Calculated properties

crystal  space group  method  remark  net magnetic moment μ [μB per atom]  experiment
SrRuO3  Cmcm  r2SCAN  -  0.00  SrRuO3 (perovskite): saturation moment per atom 0.32 μB (approximate, ground state)
NaBe2BO4  I-42m  r2SCAN  -  0.00  -
ThCo2Be3Al6  P6/mmm  r2SCAN  -  0.00  -
LiRe2Al5  P4/mmm  r2SCAN  -  0.00  -
AlHf2SbN2  P63/mmc  r2SCAN  -  0.00  -
GaThN  Cmcm  r²SCAN+rVV10  -  0.00  -
LuCuHfS4  P4122  r2SCAN  -  0.00  -
LaY2CoNiZnSi5S  Pmmn  r2SCAN  -  0.00  -
Rb4CrSe4  P42/nmc  r²SCAN+rVV10  the magnetic order is undecided  0.22  -
La5RuGe3  P63/mcm  r2SCAN  -  0.00  -
Ba3SrC6  Cm  r²SCAN+rVV10  -  0.00  -
La4Y2Cu3P3O6  Cmcm  r2SCAN  -  0.00  -
MgMn4Sc3Ti4O16  P2/m  r2SCAN  -  0.00  -
RbThTi2O6  Pm-3m  r2SCAN  the magnetic order is undecided  0.10  -
SbB3O6  R32  HSE06  -  0.00  -
Ga4O5  C2/c  HSE06  -  0.00  -
SrLaPTe  Pmmn  HSE06+D3  -  0.00  -
Ba9BiV5O24  Cm  r2SCAN  -  0.00  -
NiPdTe3  P63mc  r²SCAN+rVV10  -  0.00  -
Nb5Tl2Te2  I4/mmm  PBEsol  -  0.00  -
Li15MnO8  Pm  r2SCAN  -  0.00  -
silicon  Pnna  r2SCAN  -  0.00  -
ZrRu3Al2  P-3m1  SCAN  -  0.00  -
Cd2AlTaO6  P21/c  r2SCAN  -  0.00  -
La3NTe3  Pnma  r2SCAN  -  0.00  -
ZrTi4N5  I4/m  PBEsol  -  0.00  -
tungsten trioxide  R3  r²SCAN+U  -  0.00  -
Ba2HfRuSiO3  P4/nmm  r2SCAN  -  0.00  -
β-copper(I) iodide  P-3m1  HSE06+D3  -  0.00  -
KHf4N5  R-3m  r²SCAN+rVV10  -  0.00  -
Pb3Bi24ThTe20Se5S3  Cm  r2SCAN  -  0.00  -
NaTa2In  P4/nmm  r²SCAN+rVV10  -  0.00  -